{"compound": "β-Si₃N₄(0001) surface terminated with 6.0 NH₂ and 6.0 NH per nm²", "system": "band of the N-H stretch of weakly hydrogen-bonded NH bonded to two Si (one mode per cell) at the reacting site before the step N-MoF5* + N2H4 → N-MoF4(NHNH2)* + HF (earlier: MoF6 binds at N-H and loses F as HF; one surface proton had also moved), 1.5 nm² supercell", "method": "r2SCAN+rVV10", "remark": "such values missed their lab check in r2SCAN+rVV10; rough for a hydrogen-bonded group", "anharmonic wavenumber (Morse estimate) [cm-1]": 3182}
{"compound": "wurtzite ZnO", "space_group": "P63mc", "system": "interstitial H, charge +1", "method": "HSE06 (partly with r2SCAN force constants) + T-matrix", "remark": "not checked against measurements; the defect's scattering is probably a little low; a weak resonance can come from the cell's size; rough, as an atom is too loosely held to be harmonic", "resonant phonon-scattering frequency [THz]": 1.7}
{"compound": "gas-phase dissociation GeCl(NMe2)⁺ → Ge(NMe2) + Cl⁺", "method": "ωB97M-V//ωB97X-D3(BJ)", "remark": "not checked against measurements", "dissociation energy at 0 K [eV]": 8.87}
{"compound": "formation of the CO⁺/W(CO)(N₂)⁻ ion pair in electron collisions with free W(CO)₂(N₂) molecules", "method": "B2GP-PLYP-D3(BJ)//ωB97X-D3(BJ)", "remark": "not checked against measurements", "thermochemical threshold energy at 0 K [eV]": 15.36}
{"compound": "transition-state structure for H diffusing into Al₃Sc(111) (Al/Sc termination)", "system": "the most weakly bound atom of an adsorbed layer of 10.3 H atoms/nm² (9 per cell), with the others left on the surface, between its most stable site up to 2.15 Å deep and that 2.15 to 4.3 Å deep", "method": "rev-vdW-DF2", "vibrational frequency of H in the fixed host (lower of two modes across the path) [cm⁻¹]": 1096, "vibrational frequency of H in the fixed host (higher of two modes across the path) [cm⁻¹]": 1284}
{"compound": "N in place of O at the 180° domain wall on (100) in polar orthorhombic (Pca21) ZrO2", "system": "with the tetragonal pattern reversed and the polar layers in register, charge -1, defect at (0.25, 0.25, 0.25) of the non-polar parent's cell, 4-fold O site, one defect per 51 Å² of wall", "method": "HSE06 on r2SCAN+rVV10 geometries", "remark": "not checked against measurements; uncorrected for its images' field, which can attract the wall", "binding energy to the wall (positive if they attract) [eV]": -0.009, "size of its energy difference between the two domains [eV]": 0.002}
{"compound": "H-covered Si(001)-2×1", "system": "reaction GaCl3(g) + H* → GaCl2* + HCl(g) (exchange with a surface group; the two bonds swap partners) at a surface Ge atom next to Si, 2.36 nm² cell", "method": "transition-state theory on HSE06-D3(BJ)//r2SCAN+rVV10", "remark": "not checked against measurements", "log10 of the rate of crossing the barrier in s⁻¹ (from the gas at 1 Torr, per free site, 400 °C)": 0.1, "log10 of the rate of crossing the barrier in s⁻¹ (from the gas at 1 Torr, per free site, 600 °C)": 0.7, "log10 of the rate of crossing the barrier in s⁻¹ (from the gas at 1 Torr, per free site, 800 °C)": 1.1, "log10 of the rate of crossing the barrier in s⁻¹ (from the gas at 1 Torr, per free site, 1000 °C)": 1.4, "log10 of the rate constant of crossing the barrier in s⁻¹ (from the adsorbed state, 400 °C)": 5.3, "log10 of the rate constant of crossing the barrier in s⁻¹ (from the adsorbed state, 600 °C)": 7.1}
{"compound": "breakdown of CCHCHCO already adsorbed on ruthenium (101̄1) into CHCHC* and CO*", "method": "optB88-vdW//rev-vdW-DF2", "remark": "not checked against measurements", "reaction energy (each species adsorbed separately) [eV]": -0.35}